Formula  System  Functional  Remark  Result
adsorbed CH3CH(CH3)NCHC on Si-terminated NiSi2(111)  -  rev-vdW-DF2  -  minimum adsorbate–surface C–Si distance 1.96 Å; minimum adsorbate–surface C–Ni distance 2.01 Å; minimum adsorbate–surface N–Si distance 1.84 Å; longest C–C bond in the adsorbed species 1.53 Å; length of the longest C-N bond within the adsorbed species 1.49 Å
CHCHCC adsorbate on a Si/Ti-terminated (131) slab of C54-type TiSi2 (bulk axes a < b < c)  -  rev-vdW-DF2  -  minimum adsorbate–surface C–Si distance 1.90 Å; minimum adsorbate–surface C–Ti distance 2.03 Å; longest C–C bond in the adsorbed species 1.45 Å; length of the longest C-H bond within the adsorbed species 1.10 Å
pyrrole adsorbed on bare NiSi(010), in the setting Pnma, whose b is the shortest axis  coverage 0.89 per nm², intact  vdW-DF2  the thin slab distorts; the surface is metastable, as it has a lower form  shortest C-Si bond length between adsorbate and surface 1.97 Å
CH3CHCH bound to the silicon-terminated (10-11) face of hexagonal-phase MoSi2  -  rev-vdW-DF2  -  minimum adsorbate–surface C–Si distance 1.88 Å; minimum adsorbate–surface C–Mo distance 2.37 Å; length of the longest C-H bond within the adsorbed species 1.10 Å; longest C–C bond in the adsorbed species 1.50 Å
C2H5/PtSi(011), Si-terminated, axes b < a < c  -  rev-vdW-DF2  -  minimum adsorbate–surface C–Si distance 1.89 Å; r(C–H) within the adsorbate 1.10 Å; length of the C–C bond in the adsorbed state 1.53 Å
adsorbed CH3CH2CC on Co/Si-terminated CoSi2(110)  -  rev-vdW-DF2  -  minimum adsorbate–surface C–Si distance 1.81 Å; minimum adsorbate–surface C–Co distance 1.91 Å; longest C–C bond in the adsorbed species 1.53 Å; r(C–H) within the adsorbate 1.10 Å
CH3CH2CH2 adsorbed on Co/Si-terminated CoSi(100)  -  rev-vdW-DF2  -  minimum adsorbate–surface C–Si distance 1.94 Å; r(C–H) within the adsorbate 1.14 Å; longest C–C bond in the adsorbed species 1.53 Å
cyclo[CH(SiCl3)CHCHCHCH] adsorbed on Si-terminated NbSi2(10-12)  -  rev-vdW-DF2  -  minimum adsorbate–surface C–Si distance 1.93 Å; minimum adsorbate–surface C–Nb distance 2.56 Å; r(Cl–Si) within the adsorbate 2.05 Å; r(Si–C) within the adsorbate 1.87 Å; longest C–C bond in the adsorbed species 1.56 Å